Computed values

With r2SCAN ΔSCF on r2SCAN+rVV10 geometries, we obtain for a surface Zn atom (bonded to 4 O; 2.6 Å below the surface's top heavy atom; one of 8 alike) of hydroxylated wurtzite ZnO(10-10), with 3.0 terminal OH, 3.0 bridging OH and 3.0 H2O per nm² (remark: its calibration, in a metal, may not carry over) a core-level Zn 2p3/2 binding energy (from the vacuum level, calibrated to one measured line) of 1025.92 eV.

Calculations on a surface Zn atom (bonded to 3 O, and to N of the adsorbate; 1.5 Å below the adsorbate-free surface's top heavy atom) beside intact adsorbed SiMe3(NMe2) on InGaZnO₄ (amorphous, bare surface) (coverage 0.86 per nm²) with r2SCAN ΔSCF on r2SCAN+rVV10 geometries (remark: its lab check passed, but had no case like this; one small patch, and a learned potential made the glass; its calibration, in a metal, may not carry over) yield a core-level Zn 2p3/2 binding energy (from the vacuum level of the adsorbate-free surface, calibrated to one measured line) of 1027.35 eV.